First-principles data

SrSiN2 (C2/c) | r2SCAN shifted to the HSE06 gap | E_onset (direct absorption, α = 1/μm): 4.23 eV | calculated E_onset − E_g: 0.60 eV | E_onset (direct absorption, α = 10/μm): 4.88 eV | absorption coefficient at 589 nm from direct transitions: 0.00 per μm | ideal solar cell efficiency η (thickness L = 0.5 μm, direct absorption): 0.1 %
orthorhombic Y2CrVO8 (F222) | r2SCAN+U shifted to the HSE06 gap | n_a(589 nm): 2.24 | refractive index along the b axis at 589 nm: 2.04 | refractive index at 589 nm for light polarized along c: 2.02
La4RuBi2 (I4/mmm) | r2SCAN+rVV10 | imaginary part of the interband dielectric function at 0.5 eV: 37 | imaginary part of the interband dielectric function at 0.75 eV: 25 | imaginary part of the interband dielectric function at 1 eV: 18 | imaginary part of the interband dielectric function at 1.25 eV: 12 | imaginary part of the interband dielectric function at 1.5 eV: 11 | imaginary part of the interband dielectric function at 2 eV: 12
triclinic C9H12ClN (P-1) | r2SCAN+rVV10 | absolute value of eQV_zz/h at the chlorine nucleus: 1.77 MHz | highest Cl NQR frequency: 0.989 MHz
monoclinic Ce2Co2Ge2C (C2/m) | DFT-r2SCAN | formation energy from the elements: -0.55 eV atom⁻¹
monoclinic K3Y2RhO6 (C2/m) | r2SCAN with spin–orbit coupling | VB spin splitting: 0.00 meV | α (VB spin splitting): 0.00 eV Å | SOC-induced conduction-band spin splitting: 0.00 meV | conduction-band spin-splitting coefficient α: 0.00 eV Å
Mg12In6Al (R-3) | DFT-r2SCAN | 11 component of the elastic stiffness tensor in Voigt notation: 67.5 GPa | 12 component of the elastic stiffness tensor in Voigt notation: 30.5 GPa | 13 component of the elastic stiffness tensor in Voigt notation: 24.3 GPa | 33 component of the elastic stiffness tensor in Voigt notation: 69.9 GPa | 44 component of the elastic stiffness tensor in Voigt notation: 4.2 GPa | 14 component of the elastic stiffness tensor in Voigt notation: -0.7 GPa
tetragonal Zr5Ru4Ir (P4/mmm) | DFT-r2SCAN | volume per atom: 17.4 Å3/atom